Calculated properties

MgAl2H8 in C2
functional: vdW-DF-cx
magnetic moment per atom: 0.0 μ_B/atom

LaYP2 in R-3m
functional: r2SCAN
magnetic moment per atom: 0.0 μ_B/atom

Ba₂INaO₆ in #225
functional: PBE
magnetic moment per atom: 0.0 μ_B/atom

HgSnTe₄Tl₂ in #121
functional: HSE06
magnetic moment per atom: 0.0 μ_B/atom

F₃RbV in #186
functional: r2SCAN+U
magnetic moment per atom: 0.0 μ_B/atom

CsK₂ in #194
functional: PBE
magnetic moment per atom: 0.0 μ_B/atom

In₃S₅Tl in #12
functional: r2SCAN+rVV10
magnetic moment per atom: 0.0 μ_B/atom

1T-Ta2CS2 in P-3m1
functional: r2SCAN
magnetic moment per atom: 0.0 μ_B/atom

alpha-quartz O₂Si
functional: r2SCAN+U
magnetic moment per atom: 0.0 μ_B/atom

Co₂Ni in #62
functional: r2SCAN
magnetic moment per atom: 1.4 μ_B/atom

Na4BrCl3 in Pm-3m
functional: r2SCAN0
magnetic moment per atom: 0.0 μ_B/atom

B₄CoCrFe in #44
functional: PBE
magnetic moment per atom: 0.1 μ_B/atom

Cs2InIO6 in Fm-3m
functional: r2SCAN+rVV10
magnetic moment per atom: 0.0 μ_B/atom

AgP₅Si₃Zn in #1
functional: HSEsol
magnetic moment per atom: 0.0 μ_B/atom

MgAl2S4 in Pmn21
functional: r2SCAN
magnetic moment per atom: 0.0 μ_B/atom

Hf₃Mg₂O₁₃Ta₂ in #1
functional: PBE
magnetic moment per atom: 0.0 μ_B/atom

ClEuPYb in #166
functional: r2SCAN
remark: the magnetic order is undecided
magnetic moment per atom: 0.0 μ_B/atom

CrF₆Ga in #148
functional: r2SCAN+U
magnetic moment per atom: 0.4 μ_B/atom

BrF₄K in #140
functional: r2SCAN+rVV10
magnetic moment per atom: 0.0 μ_B/atom

Al₂Mg in #227
functional: r2SCAN
magnetic moment per atom: 0.0 μ_B/atom

As₂Ba₃Bi₂Li₄ in #71
functional: r2SCAN+rVV10
magnetic moment per atom: 0.0 μ_B/atom

WMoCl4 in Cm
functional: r2SCAN+U+rVV10
magnetic moment per atom: 0.0 μ_B/atom

NbO₄Sc in #8
functional: r2SCAN+U
magnetic moment per atom: 0.0 μ_B/atom

Cd₂MgO₆W in #12
functional: HSEsol
magnetic moment per atom: 0.0 μ_B/atom

cubic RbClO4 in F-43m
functional: rev-vdW-DF2
magnetic moment per atom: 0.0 μ_B/atom

CsLaSe₂ in #166
functional: r2SCAN
magnetic moment per atom: 0.0 μ_B/atom

Cl₃CsRh in #221
functional: r2SCAN+rVV10
magnetic moment per atom: 0.0 μ_B/atom

Br₆MgZr₂ in #164
functional: rev-vdW-DF2
magnetic moment per atom: 0.0 μ_B/atom

Al₃Pd₂Yb in #191
functional: PBE
magnetic moment per atom: 0.0 μ_B/atom

HNaO₃Si in #1
functional: r2SCAN+rVV10
magnetic moment per atom: 0.0 μ_B/atom

AcBrTe in #62
functional: r2SCAN+D4
magnetic moment per atom: 0.0 μ_B/atom

AgCrF₅ in #10
functional: r2SCAN+U
magnetic moment per atom: 0.0 μ_B/atom